Relaxed structures from a DFT study of interstitial Li at the Si core of the basal 90° Shockley partial in SiC (P63mc)

They can include metastable forms and reference structures, such as a clean host or a free molecule. Learned potentials proposed many of the starting structures, and made any amorphous part.

The defect in the dipole's cell (C448LiSi448, charge +2, net moment 1 μB), relaxed in r2SCAN:
897
Lattice="19.5527 -20.1928 -1.5565 17.7566 20.1928 1.5522 0 0 12.3107" pbc="T T T"
Si 8.973 -2.386 -0.185
C 8.888 -5.503 -0.063
C 17.577 -17.965 -0.015
Si 19.371 -17.342 -0.01
C 19.453 -15.449 -0.011
Si 15.941 -14.792 -0.012
Si 21.243 -14.826 -0.012
C 15.969 -12.904 -0.012
C 21.282 -12.922 -0.013
Si 14.206 -12.272 -0.012
Si 19.511 -12.29 -0.012
Si 24.852 -12.317 -0.02
C 14.203 -10.4 -0.013
C 19.518 -10.398 -0.012
C 24.865 -10.401 -0.014
Si 12.428 -9.787 -0.014
Si 17.739 -9.767 -0.011
Si 23.082 -9.764 -0.012
Si 28.435 -9.773 -0.016
C 12.41 -7.915 -0.019
C 17.717 -7.874 -0.01
C 23.075 -7.846 -0.008
C 28.444 -7.837 -0.01
Si 8.882 -7.351 -0.035
Si 14.168 -7.281 -0.012
Si 19.483 -7.246 -0.01
Si 24.858 -7.215 -0.008
Si 30.24 -7.215 -0.018
C 14.128 -5.405 -0.008
C 19.428 -5.353 -0.008
C 24.833 -5.281 0.002
C 30.262 -5.291 -0.022
Si 10.642 -4.886 -0.019
Si 5.408 -4.811 -0.021
Si 15.87 -4.748 -0.006
Si 21.183 -4.71 -0.016
Si 26.667 -4.685 -0.037
Si 32.089 -4.693 -0.013
C 10.652 -3.056 -0.009
C 5.489 -2.926 -0.019
C 15.773 -2.857 0.002
C 21.086 -2.813 -0.008
C 32.166 -2.786 -0.019
Si 13.985 -2.254 0.004
Si 3.789 -2.238 0.01
Si 19.256 -2.196 -0.003
Si 24.591 -2.074 -0.038
Si 30.389 -2.11 -0.034
C 13.785 -0.366 0.029
C 19.055 -0.312 0.001
C 36.004 -0.303 -0.008
C 26.586 -2.695 0.067
C 4.053 -0.346 0.071
Si 5.932 0.242 0.123
Si 11.989 0.228 0.072
Si 27.171 0.545 0.367
Si 9.405 0.203 1.202
C 8.071 -3.027 1.362
Si 25.077 0.543 1.406
C 8.967 2.095 1.413
C 20.23 -17.98 1.533
C 22.118 -15.467 1.529
C 16.805 -15.432 1.526
Si 23.919 -14.855 1.522
Si 18.585 -14.808 1.527
C 13.325 -12.881 1.527
C 18.622 -12.912 1.527
C 23.952 -12.941 1.521
Si 16.856 -12.28 1.526
Si 22.177 -12.3 1.525
C 11.548 -10.408 1.526
C 16.858 -10.398 1.527
C 22.189 -10.395 1.527
C 27.54 -10.412 1.522
Si 9.771 -9.803 1.523
Si 15.082 -9.775 1.527
Si 20.403 -9.77 1.528
Si 25.76 -9.766 1.525
C 9.764 -7.941 1.511
C 15.061 -7.893 1.526
C 20.383 -7.868 1.53
C 25.763 -7.837 1.53
Si 11.528 -7.323 1.526
Si 16.82 -7.257 1.529
Si 22.154 -7.25 1.53
Si 27.552 -7.209 1.534
C 6.256 -5.455 1.515
C 11.507 -5.463 1.529
C 16.769 -5.371 1.533
C 22.082 -5.349 1.533
C 27.557 -5.271 1.545
Si 8.028 -4.876 1.457
Si 13.239 -4.786 1.53
Si 18.519 -4.727 1.533
Si 23.818 -4.736 1.534
Si 29.398 -4.662 1.532
C 2.887 -2.871 1.541
C 13.167 -2.896 1.542
C 18.412 -2.833 1.537
C 23.782 -2.786 1.54
C 29.473 -2.762 1.533
Si 6.372 -2.358 1.526
Si 11.394 -2.311 1.526
Si 16.605 -2.216 1.544
Si 21.922 -2.172 1.536
Si 33.122 -2.175 1.526
C 21.692 -0.292 1.535
C 33.355 -0.281 1.5
Si 19.885 0.332 1.543
Si 35.163 0.338 1.524
Si 29.939 0.404 1.519
C 19.724 2.221 1.544
Si 5.182 2.794 1.544
Si 10.752 2.755 1.515
Si 16.151 2.823 1.547
Si 21.462 2.874 1.541
Si 31.863 2.9 1.542
C 5.247 4.696 1.535
C 10.688 4.659 1.531
C 16.068 4.712 1.543
C 21.395 4.753 1.546
C 31.921 4.781 1.542
Si 7.056 5.303 1.508
Si 12.469 5.313 1.54
Si 17.836 5.357 1.543
Si 28.427 5.465 1.546
C 7.077 7.227 1.527
C 12.444 7.225 1.541
C 17.798 7.251 1.543
C 23.118 7.285 1.547
C 28.425 7.325 1.541
Si 10.655 7.848 1.537
Si 16.012 7.87 1.543
Si 21.34 7.891 1.544
Si 26.65 7.922 1.546
C 10.659 9.769 1.541
C 16.007 9.764 1.544
C 21.328 9.766 1.542
C 26.643 9.779 1.538
Si 14.231 10.4 1.543
Si 19.557 10.398 1.543
Si 24.866 10.386 1.539
C 14.252 12.308 1.546
C 19.571 12.287 1.544
C 24.865 12.252 1.535
Si 16.042 12.928 1.546
Si 21.347 12.9 1.542
C 16.096 14.824 1.548
C 21.389 14.781 1.543
Si 17.894 15.45 1.549
Li 25.658 -3.431 1.555
Si 27.72 -2.072 1.606
C 11.155 -0.421 1.593
C 1.341 -0.317 1.55
C 16.394 -0.331 1.561
Si 3.151 0.302 1.567
Si 14.568 0.285 1.585
C 3.351 2.193 1.55
C 14.383 2.178 1.551
C 30.085 2.291 1.555
C 24.911 2.387 1.552
Si 26.662 3.002 1.597
C 26.665 4.85 1.571
Si 23.143 5.411 1.55
C 18.003 17.346 1.555
Si 16.257 17.994 1.551
C 28.165 -0.231 1.729
C 6.744 -0.523 1.758
C 8.276 -0.527 2.471
Si 8.807 -2.357 2.906
Si 8.881 -7.338 3.045
C 8.877 -5.479 3.02
Si 10.616 -4.83 3.049
C 24.398 -0.219 3.008
C 30.814 -0.247 3.015
Si 7.941 2.716 2.971
C 7.954 4.64 3.026
C 17.572 -17.964 3.065
Si 19.368 -17.341 3.069
C 19.451 -15.448 3.067
Si 15.951 -14.779 3.066
Si 21.241 -14.824 3.066
C 15.976 -12.896 3.067
C 21.281 -12.921 3.065
Si 14.209 -12.273 3.067
Si 19.509 -12.29 3.067
Si 24.854 -12.319 3.058
C 14.205 -10.403 3.066
C 19.518 -10.398 3.068
C 24.866 -10.402 3.064
Si 12.431 -9.792 3.064
Si 17.738 -9.768 3.067
Si 23.083 -9.765 3.067
Si 28.435 -9.772 3.064
C 12.417 -7.925 3.059
C 17.717 -7.875 3.069
C 23.075 -7.846 3.068
C 28.444 -7.837 3.075
Si 14.17 -7.283 3.063
Si 19.482 -7.247 3.071
Si 24.858 -7.216 3.068
Si 30.24 -7.215 3.076
C 14.131 -5.406 3.065
C 19.427 -5.354 3.074
C 24.835 -5.283 3.066
C 30.265 -5.292 3.085
Si 5.409 -4.817 3.065
Si 15.869 -4.746 3.072
Si 21.181 -4.712 3.082
Si 26.667 -4.689 3.138
Si 32.096 -4.7 3.074
C 5.495 -2.94 3.073
C 10.574 -2.936 3.056
C 15.769 -2.853 3.079
C 21.082 -2.816 3.076
C 32.185 -2.803 3.079
C 26.582 -2.699 3.086
Si 3.785 -2.248 3.08
Si 13.976 -2.247 3.086
Si 19.255 -2.198 3.078
Si 24.63 -2.073 3.105
Si 30.426 -2.113 3.073
C 13.699 -0.366 3.141
C 3.97 -0.35 3.11
C 19.053 -0.314 3.08
C 35.997 -0.302 3.075
Si 5.765 0.239 3.146
Si 0.504 0.321 3.093
Si 17.244 0.313 3.09
Si 22.54 0.375 3.053
Si 32.568 0.366 3.053
C 6.067 2.13 3.067
C 11.662 2.119 3.087
C 17.072 2.205 3.084
C 22.352 2.252 3.083
C 32.709 2.257 3.075
C 27.528 2.379 3.142
Si 2.488 2.829 3.092
Si 13.452 2.782 3.09
Si 18.822 2.847 3.081
Si 24.066 2.94 3.097
Si 34.488 2.873 3.075
Si 29.281 3.008 3.087
C 13.377 4.68 3.081
C 18.742 4.731 3.082
C 24.03 4.804 3.1
C 29.3 4.854 3.08
Si 9.758 5.275 3.065
Si 15.156 5.335 3.083
Si 20.498 5.379 3.083
Si 31.072 5.442 3.08
Si 25.781 5.454 3.103
C 9.758 7.206 3.075
C 15.122 7.238 3.082
C 20.463 7.264 3.083
C 25.769 7.314 3.089
Si 7.978 7.855 3.069
Si 13.333 7.858 3.082
Si 18.682 7.88 3.082
Si 23.993 7.909 3.085
Si 29.311 7.924 3.08
C 13.333 9.766 3.083
C 18.672 9.766 3.082
C 23.982 9.771 3.08
Si 11.555 10.413 3.081
Si 16.899 10.399 3.082
Si 22.21 10.393 3.081
C 11.569 12.341 3.085
C 16.919 12.297 3.084
C 22.216 12.271 3.08
Si 13.37 12.947 3.084
Si 18.7 12.918 3.084
Si 23.989 12.87 3.073
C 18.753 14.808 3.086
C 13.412 14.85 3.085
Si 20.539 15.428 3.084
Si 15.226 15.466 3.087
C 15.327 17.365 3.088
Si 18.911 17.979 3.094
Si 11.818 0.219 3.188
Si 27.878 0.576 3.43
Si 8.338 0.212 4.293
C 8.056 -3.006 4.496
Si 29.981 0.548 4.476
C 8.795 2.08 4.503
C 20.228 -17.979 4.607
Si 22.037 -17.36 4.61
C 22.117 -15.465 4.603
C 16.803 -15.434 4.605
Si 23.919 -14.853 4.597
Si 18.584 -14.809 4.607
C 13.322 -12.887 4.606
C 18.621 -12.913 4.606
C 23.952 -12.94 4.597
Si 16.856 -12.28 4.607
Si 22.177 -12.299 4.603
C 11.549 -10.408 4.603
C 16.858 -10.397 4.607
C 22.19 -10.396 4.605
C 27.539 -10.413 4.6
Si 9.772 -9.805 4.598
Si 15.082 -9.773 4.605
Si 20.407 -9.765 4.606
Si 25.76 -9.765 4.604
C 9.764 -7.944 4.584
C 15.06 -7.89 4.605
C 20.392 -7.861 4.608
C 25.762 -7.834 4.609
Si 11.526 -7.321 4.589
Si 16.82 -7.257 4.608
Si 22.166 -7.229 4.61
Si 27.552 -7.21 4.621
C 6.256 -5.462 4.597
C 11.506 -5.457 4.582
C 16.768 -5.371 4.611
C 22.125 -5.325 4.609
Si 8.02 -4.867 4.556
Si 13.245 -4.797 4.604
Si 18.518 -4.728 4.614
Si 23.898 -4.674 4.614
Si 29.358 -4.615 4.615
C 2.89 -2.865 4.621
C 13.18 -2.918 4.614
C 18.41 -2.834 4.615
C 23.797 -2.763 4.623
C 29.336 -2.634 4.604
Si 11.412 -2.364 4.626
Si 6.375 -2.299 4.609
Si 16.605 -2.217 4.619
Si 21.934 -2.173 4.616
Si 33.132 -2.175 4.61
C 1.357 -0.317 4.641
C 16.406 -0.331 4.626
C 21.711 -0.291 4.593
C 33.356 -0.282 4.607
Si 14.592 0.287 4.642
Si 19.89 0.334 4.612
Si 35.161 0.339 4.617
Si 25.122 0.409 4.593
C 3.366 2.188 4.634
C 14.398 2.18 4.624
C 19.723 2.222 4.621
C 24.961 2.292 4.629
C 30.14 2.393 4.618
Si 10.682 2.682 4.599
Si 5.202 2.78 4.628
Si 16.159 2.826 4.622
Si 21.459 2.873 4.619
Si 31.897 2.943 4.615
C 10.655 4.618 4.61
C 5.255 4.686 4.615
C 16.072 4.714 4.621
C 21.394 4.753 4.623
C 26.663 4.84 4.645
C 31.94 4.81 4.617
Si 7.063 5.29 4.588
Si 12.452 5.293 4.617
Si 17.838 5.359 4.621
Si 23.139 5.421 4.627
Si 28.428 5.457 4.627
C 7.079 7.219 4.604
C 12.436 7.214 4.618
C 17.8 7.252 4.621
C 23.115 7.291 4.625
C 28.426 7.319 4.622
Si 10.653 7.849 4.615
Si 16.013 7.87 4.62
Si 21.338 7.894 4.622
Si 26.651 7.921 4.625
C 10.659 9.77 4.619
C 16.007 9.765 4.621
C 21.327 9.768 4.62
C 26.643 9.777 4.615
Si 14.231 10.402 4.621
Si 19.556 10.398 4.621
Si 24.867 10.388 4.617
C 14.251 12.311 4.623
C 19.571 12.287 4.622
C 24.866 12.256 4.612
Si 16.042 12.929 4.623
Si 21.346 12.899 4.62
C 16.095 14.825 4.625
C 21.388 14.779 4.621
Si 17.894 15.451 4.626
C 18.002 17.349 4.632
Si 16.255 17.994 4.629
C 27.556 -5.27 4.655
Si 27.394 -2.076 4.673
C 6.592 -0.403 4.688
Si 3.179 0.297 4.667
Si 26.669 2.99 4.661
C 11.024 -0.534 4.836
C 26.887 -0.24 4.769
C 9.482 -0.555 5.513
Si 8.973 -2.386 5.971
C 17.576 -17.965 6.141
Si 19.371 -17.342 6.146
C 19.453 -15.449 6.145
Si 15.941 -14.792 6.143
Si 21.243 -14.826 6.144
C 15.969 -12.904 6.144
C 21.282 -12.922 6.142
Si 14.206 -12.271 6.143
Si 19.511 -12.289 6.144
Si 24.852 -12.316 6.136
C 14.203 -10.4 6.143
C 19.519 -10.396 6.144
C 24.864 -10.401 6.142
Si 12.428 -9.787 6.141
Si 17.74 -9.766 6.145
Si 23.082 -9.762 6.144
Si 28.436 -9.775 6.142
C 12.41 -7.915 6.136
C 17.719 -7.873 6.146
C 23.075 -7.846 6.147
Si 8.882 -7.351 6.12
Si 14.168 -7.281 6.144
Si 19.486 -7.244 6.147
Si 24.856 -7.209 6.149
Si 30.24 -7.215 6.14
C 8.888 -5.503 6.092
C 14.128 -5.405 6.147
C 19.434 -5.352 6.149
C 30.266 -5.29 6.139
Si 10.642 -4.886 6.136
Si 5.408 -4.811 6.134
Si 32.089 -4.692 6.145
C 10.652 -3.055 6.147
C 5.489 -2.926 6.136
C 32.159 -2.783 6.138
Si 30.377 -2.11 6.128
C 24.285 -0.258 6.119
C 36.007 -0.303 6.15
C 30.63 -0.216 6.08
Si 22.496 0.367 6.144
Si 32.503 0.377 6.125
C 11.689 2.12 6.142
Si 7.952 2.72 6.09
Si 24.069 2.942 6.15
C 7.957 4.643 6.125
Si 9.759 5.279 6.145
Si 7.978 7.855 6.147
C 28.447 -7.843 6.151
C 24.83 -5.289 6.153
Si 15.869 -4.748 6.15
Si 21.195 -4.71 6.151
Si 26.619 -4.634 6.196
C 15.772 -2.857 6.157
C 21.08 -2.812 6.151
C 26.565 -2.695 6.239
Si 13.985 -2.254 6.159
Si 3.79 -2.238 6.166
Si 19.256 -2.198 6.154
Si 24.654 -2.129 6.181
C 13.784 -0.366 6.184
C 4.053 -0.346 6.226
C 19.057 -0.313 6.156
Si 11.989 0.228 6.227
Si 0.5 0.323 6.167
Si 17.236 0.313 6.168
C 6.098 2.139 6.184
C 17.069 2.204 6.164
C 22.353 2.25 6.157
C 32.695 2.258 6.154
C 27.516 2.36 6.214
Si 13.464 2.794 6.154
Si 18.822 2.845 6.161
Si 34.484 2.871 6.157
Si 29.28 2.964 6.168
C 13.382 4.687 6.156
C 18.741 4.73 6.161
C 24.032 4.802 6.161
C 29.293 4.826 6.165
Si 15.159 5.338 6.157
Si 20.498 5.377 6.162
Si 31.067 5.432 6.158
Si 25.783 5.451 6.178
C 9.759 7.208 6.152
C 15.124 7.24 6.158
C 20.463 7.263 6.161
C 25.77 7.312 6.166
Si 13.334 7.856 6.156
Si 18.682 7.88 6.16
Si 23.993 7.908 6.163
Si 29.311 7.926 6.158
C 13.334 9.764 6.158
C 18.672 9.765 6.16
C 23.983 9.771 6.157
Si 11.557 10.408 6.159
Si 16.899 10.399 6.16
Si 22.21 10.393 6.158
C 11.575 12.33 6.163
C 16.918 12.298 6.162
C 22.216 12.27 6.158
Si 13.373 12.945 6.164
Si 18.701 12.919 6.161
Si 23.99 12.868 6.153
C 13.418 14.847 6.168
C 18.753 14.809 6.164
Si 20.54 15.43 6.163
Si 15.229 15.465 6.166
C 15.334 17.364 6.17
Si 18.914 17.98 6.174
Si 5.932 0.242 6.278
Si 27.227 0.558 6.453
Si 9.404 0.203 7.357
C 8.071 -3.027 7.518
Si 8.028 -4.876 7.612
Si 25.037 0.544 7.609
C 8.967 2.095 7.568
C 20.229 -17.98 7.688
C 22.118 -15.467 7.684
C 16.804 -15.432 7.682
Si 23.919 -14.855 7.677
Si 18.584 -14.808 7.682
C 13.325 -12.881 7.683
C 18.621 -12.912 7.682
C 23.952 -12.941 7.677
Si 16.856 -12.28 7.682
Si 22.177 -12.299 7.681
C 11.548 -10.409 7.681
C 16.858 -10.398 7.682
C 22.19 -10.396 7.683
C 27.539 -10.415 7.678
Si 9.771 -9.804 7.678
Si 15.083 -9.775 7.682
Si 20.406 -9.765 7.684
Si 25.76 -9.764 7.681
C 9.763 -7.941 7.666
C 15.061 -7.893 7.681
C 20.39 -7.863 7.686
C 25.762 -7.835 7.685
Si 11.527 -7.323 7.681
Si 16.821 -7.257 7.685
Si 22.164 -7.232 7.686
Si 27.551 -7.203 7.69
C 6.256 -5.455 7.671
C 11.507 -5.463 7.685
C 16.77 -5.371 7.688
C 22.118 -5.332 7.688
C 27.559 -5.275 7.701
Si 13.238 -4.786 7.685
Si 18.521 -4.728 7.688
Si 23.887 -4.683 7.69
Si 29.387 -4.661 7.688
C 2.888 -2.871 7.696
C 13.166 -2.896 7.698
C 18.408 -2.834 7.691
C 23.776 -2.784 7.693
C 29.445 -2.754 7.688
Si 6.372 -2.358 7.681
Si 11.393 -2.311 7.682
Si 16.603 -2.216 7.698
Si 21.932 -2.178 7.691
Si 33.118 -2.174 7.681
C 11.155 -0.421 7.748
C 1.342 -0.317 7.706
C 16.392 -0.331 7.715
C 21.701 -0.293 7.688
C 33.352 -0.281 7.657
Si 3.152 0.302 7.723
Si 14.566 0.285 7.739
Si 19.888 0.332 7.697
Si 35.163 0.338 7.68
Si 29.924 0.417 7.668
C 3.352 2.193 7.706
C 14.382 2.178 7.706
C 19.728 2.221 7.699
C 30.078 2.296 7.709
C 24.926 2.376 7.71
Si 5.182 2.794 7.699
Si 10.752 2.755 7.671
Si 16.151 2.823 7.702
Si 21.465 2.873 7.699
Si 31.863 2.902 7.697
C 5.247 4.696 7.691
C 10.688 4.658 7.686
C 16.068 4.712 7.698
C 21.397 4.751 7.701
C 26.667 4.845 7.725
C 31.919 4.782 7.697
Si 7.056 5.303 7.664
Si 12.469 5.313 7.695
Si 17.835 5.357 7.699
Si 23.145 5.409 7.706
Si 28.429 5.466 7.702
C 7.077 7.227 7.682
C 12.444 7.224 7.696
C 17.798 7.251 7.699
C 23.119 7.283 7.702
C 28.425 7.324 7.697
Si 10.656 7.848 7.693
Si 16.012 7.87 7.698
Si 21.34 7.891 7.7
Si 26.651 7.922 7.702
C 10.66 9.768 7.697
C 16.007 9.764 7.699
C 21.329 9.766 7.698
C 26.643 9.778 7.693
Si 14.231 10.4 7.699
Si 19.558 10.397 7.699
Si 24.866 10.387 7.695
C 14.252 12.308 7.702
C 19.572 12.287 7.699
C 24.865 12.252 7.69
Si 16.043 12.928 7.701
Si 21.347 12.9 7.697
C 16.096 14.824 7.704
C 21.389 14.781 7.698
Si 17.894 15.449 7.704
C 18.003 17.346 7.71
Si 16.258 17.994 7.707
Si 27.65 -2.11 7.754
Si 26.675 3 7.759
C 6.744 -0.523 7.913
C 28.099 -0.238 7.867
C 8.276 -0.527 8.627
Si 8.807 -2.357 9.061
Si 7.941 2.716 9.127
C 17.571 -17.964 9.219
Si 19.367 -17.341 9.224
C 19.45 -15.448 9.222
Si 15.95 -14.78 9.222
Si 21.241 -14.824 9.221
C 15.975 -12.897 9.222
C 21.281 -12.921 9.22
Si 14.208 -12.274 9.223
Si 19.51 -12.289 9.221
Si 24.854 -12.318 9.213
C 14.205 -10.403 9.222
C 19.519 -10.396 9.222
C 24.866 -10.402 9.219
Si 12.431 -9.792 9.219
Si 17.739 -9.768 9.222
Si 23.083 -9.763 9.221
Si 28.436 -9.774 9.217
C 12.416 -7.925 9.214
C 17.718 -7.874 9.224
C 23.076 -7.847 9.224
C 28.447 -7.842 9.224
Si 8.881 -7.338 9.2
Si 14.17 -7.283 9.218
Si 19.485 -7.245 9.224
Si 24.856 -7.21 9.223
Si 30.24 -7.215 9.229
C 8.877 -5.479 9.175
C 14.131 -5.406 9.22
C 19.432 -5.353 9.227
C 24.832 -5.292 9.226
C 30.267 -5.292 9.234
Si 5.409 -4.817 9.22
Si 10.616 -4.83 9.205
Si 15.869 -4.746 9.226
Si 21.192 -4.712 9.225
Si 32.095 -4.7 9.227
Si 26.621 -4.633 9.219
C 5.495 -2.94 9.228
C 10.574 -2.936 9.212
C 15.769 -2.853 9.235
C 21.074 -2.817 9.225
C 32.177 -2.801 9.232
C 26.57 -2.695 9.232
Si 3.785 -2.248 9.236
Si 13.976 -2.247 9.242
Si 19.253 -2.199 9.23
Si 24.68 -2.129 9.197
Si 30.411 -2.117 9.221
C 19.047 -0.315 9.229
C 35.997 -0.302 9.229
C 24.408 -0.243 9.171
C 30.79 -0.249 9.161
Si 0.505 0.321 9.248
Si 17.242 0.313 9.242
Si 22.535 0.368 9.213
Si 32.557 0.368 9.202
C 6.067 2.13 9.222
C 11.662 2.119 9.242
C 17.071 2.205 9.238
C 22.358 2.249 9.238
C 32.704 2.257 9.23
Si 2.487 2.829 9.248
Si 13.451 2.782 9.245
Si 18.821 2.847 9.235
Si 34.486 2.873 9.231
Si 29.281 3.008 9.249
C 7.954 4.64 9.181
C 13.377 4.68 9.236
C 18.741 4.731 9.237
C 29.299 4.853 9.237
Si 9.758 5.275 9.22
Si 15.156 5.335 9.238
Si 20.497 5.379 9.238
Si 31.072 5.441 9.237
C 9.758 7.205 9.23
C 15.122 7.238 9.237
C 20.463 7.263 9.238
C 25.77 7.312 9.244
Si 7.978 7.854 9.225
Si 13.334 7.857 9.237
Si 18.682 7.88 9.237
Si 23.993 7.908 9.24
Si 29.31 7.924 9.237
C 13.333 9.765 9.238
C 18.672 9.766 9.237
C 23.983 9.771 9.235
Si 11.556 10.412 9.236
Si 16.899 10.399 9.238
Si 22.21 10.393 9.236
C 11.572 12.34 9.24
C 16.919 12.297 9.24
C 22.216 12.271 9.235
Si 13.371 12.947 9.239
Si 18.701 12.918 9.239
Si 23.989 12.87 9.229
C 18.753 14.808 9.242
C 13.414 14.851 9.24
Si 20.54 15.428 9.24
Si 15.227 15.466 9.242
C 15.325 17.366 9.243
Si 18.912 17.979 9.25
C 3.971 -0.35 9.265
C 13.699 -0.366 9.296
Si 5.765 0.239 9.301
Si 11.818 0.219 9.343
C 27.528 2.378 9.304
Si 24.071 2.937 9.266
C 24.033 4.8 9.254
Si 25.783 5.451 9.261
Si 27.87 0.576 9.61
Si 8.338 0.212 10.449
Si 29.973 0.543 10.635
C 9.764 -7.944 10.739
Si 11.526 -7.321 10.744
C 11.506 -5.457 10.738
C 27.556 -5.27 10.749
Si 8.02 -4.867 10.711
C 8.057 -3.006 10.651
C 23.793 -2.767 10.741
C 21.689 -0.293 10.741
C 8.795 2.08 10.658
Si 7.063 5.29 10.743
C 20.228 -17.979 10.761
Si 22.037 -17.36 10.765
C 22.117 -15.465 10.758
C 16.803 -15.434 10.76
Si 23.918 -14.853 10.752
Si 18.584 -14.81 10.762
C 13.321 -12.888 10.761
C 18.621 -12.914 10.761
C 23.952 -12.94 10.752
Si 16.856 -12.28 10.762
Si 22.177 -12.299 10.758
C 11.549 -10.409 10.758
C 16.858 -10.397 10.762
C 22.19 -10.396 10.76
C 27.539 -10.413 10.754
Si 9.772 -9.805 10.753
Si 15.082 -9.773 10.76
Si 20.407 -9.765 10.761
Si 25.76 -9.765 10.758
C 15.06 -7.89 10.759
C 20.391 -7.861 10.763
C 25.762 -7.834 10.763
Si 16.82 -7.257 10.762
Si 22.165 -7.23 10.762
Si 27.552 -7.21 10.759
C 6.256 -5.462 10.752
C 16.768 -5.371 10.765
C 22.123 -5.326 10.766
Si 13.245 -4.797 10.759
Si 18.518 -4.728 10.764
Si 23.896 -4.675 10.759
Si 29.358 -4.614 10.757
C 2.89 -2.865 10.776
C 13.181 -2.918 10.769
C 18.41 -2.834 10.77
C 29.337 -2.634 10.759
Si 11.413 -2.364 10.782
Si 6.376 -2.299 10.764
Si 16.605 -2.216 10.774
Si 21.929 -2.172 10.754
Si 33.13 -2.176 10.761
Si 27.395 -2.067 10.815
C 6.593 -0.403 10.843
C 1.357 -0.317 10.796
C 16.406 -0.331 10.78
C 33.349 -0.282 10.755
Si 3.179 0.297 10.822
Si 14.592 0.287 10.797
Si 19.881 0.332 10.76
Si 35.158 0.339 10.769
Si 25.116 0.401 10.761
C 3.366 2.188 10.79
C 14.398 2.18 10.779
C 19.72 2.221 10.773
C 24.96 2.288 10.791
C 30.139 2.389 10.775
Si 10.682 2.682 10.754
Si 5.202 2.78 10.783
Si 16.159 2.826 10.777
Si 21.457 2.873 10.775
Si 31.894 2.941 10.773
Si 26.669 2.984 10.832
C 10.655 4.618 10.766
C 5.255 4.686 10.771
C 16.072 4.714 10.776
C 21.393 4.753 10.776
C 26.663 4.836 10.803
C 31.938 4.809 10.773
Si 12.452 5.293 10.772
Si 17.838 5.358 10.776
Si 23.138 5.421 10.782
Si 28.427 5.455 10.786
C 7.079 7.219 10.76
C 12.436 7.213 10.773
C 17.8 7.252 10.776
C 23.115 7.291 10.778
C 28.425 7.318 10.778
Si 10.654 7.848 10.77
Si 16.014 7.87 10.775
Si 21.338 7.894 10.777
Si 26.651 7.919 10.781
C 10.659 9.768 10.774
C 16.008 9.765 10.776
C 21.327 9.768 10.775
C 26.643 9.776 10.77
Si 14.231 10.402 10.776
Si 19.556 10.398 10.776
Si 24.867 10.388 10.772
C 14.252 12.311 10.778
C 19.571 12.287 10.777
C 24.866 12.256 10.767
Si 16.043 12.929 10.778
Si 21.346 12.899 10.775
C 16.096 14.825 10.78
C 21.388 14.779 10.777
Si 17.894 15.451 10.781
C 18.002 17.349 10.787
Si 16.254 17.994 10.784
C 11.024 -0.534 10.992
C 26.889 -0.236 10.95
C 9.482 -0.555 11.668
C 30.642 -0.218 12.232
Si 7.952 2.72 12.246
C 24.224 -0.244 12.261
Si 0.499 0.323 12.321
Si 17.235 0.313 12.323
Si 22.473 0.364 12.288
Si 32.503 0.375 12.278
C 6.098 2.139 12.339
C 11.689 2.12 12.298
C 17.068 2.204 12.319
C 22.343 2.251 12.309
C 32.697 2.257 12.309
Si 13.464 2.794 12.309
Si 18.82 2.844 12.316
Si 24.061 2.943 12.313
Si 34.484 2.87 12.312
Si 29.271 2.954 12.33
C 7.957 4.643 12.281
C 13.382 4.687 12.311
C 18.741 4.73 12.316
C 24.028 4.805 12.314
C 29.293 4.821 12.322
Si 9.759 5.279 12.3
Si 15.159 5.338 12.313
Si 20.497 5.378 12.316
Si 31.065 5.43 12.314
Si 25.781 5.45 12.335
C 9.759 7.208 12.307
C 15.124 7.239 12.314
C 20.463 7.263 12.316
C 25.769 7.312 12.321
Si 7.978 7.855 12.302
Si 13.335 7.856 12.311
Si 18.682 7.88 12.316
Si 23.993 7.908 12.317
Si 29.311 7.925 12.314
C 13.334 9.764 12.313
C 18.672 9.765 12.315
C 23.983 9.771 12.312
Si 11.557 10.408 12.313
Si 16.899 10.399 12.316
Si 22.21 10.393 12.314
C 11.575 12.329 12.317
C 16.918 12.298 12.317
C 22.216 12.27 12.313
Si 13.373 12.945 12.318
Si 18.701 12.919 12.317
Si 23.99 12.868 12.308
C 13.418 14.847 12.321
C 18.753 14.809 12.319
Si 20.54 15.43 12.318
Si 15.229 15.465 12.32
C 15.333 17.365 12.323
Si 18.913 17.98 12.329
C 27.515 2.355 12.38
